Crystal & Space group & Functional & Electron DOS mass m$_{de}$ [m0] & N$_c$ at 300 K [cm^-3] & CB1–CB2 separation [eV] & Effective hole mass [m0] & Hole DOS mass m$_{dh}$ [m0] & Valence band effective density of states N$_v$ at 300 K [cm^-3] \\
\hline
CaZrGeO$_5$ & C2/c & r²SCAN & 0.55 & 1e+19 & 0.52 & 1.4 & 5.6 & 3.3e+20 \\